DFT results

monoclinic ordered MoS1.5Se0.5 (C2/m), under biaxial strain of +1.6% in the (100) plane, other dimensions fixed by PET-MAD-S 1.6+D3(BJ) (machine-learned potential) => energy relative to the unstrained cell 7.034 meV/atom, mean in-plane stress, positive in tension 3.659 GPa
tetragonal V4SrNa2O12 (P4/nbm), under uniaxial strain of -1.5% in the [110] direction by MACE-MPA-0 (machine-learned potential) => energy relative to the unstrained cell 0.611 meV/atom, uniaxial stress, positive in tension -0.841 GPa